Computed values

Q: What does r2SCAN+SOC give for substitutional Zr on the Ti site (Zr_{Ti}) (15-fold site) in Ti5Sn3 [#193] (1 in every 20 substituted)?
A: The DOS within ~0.4 eV of EF is 0.818 states/eV per atom.